Calculated properties

Compound, Space group, Method, Result
Er2CuGe4O12, "P-1, no. 2", r²SCAN, effective hole mass 25° away from the [1−11] direction 2.3 m0; effective hole mass 10° away from the [10−1] direction 2.8 m0; hole mass mh at 15° off the b-axis 25 m0
Hf2Pd3Cu3, "R32, no. 155", r²SCAN, bulk elastic modulus 170 GPa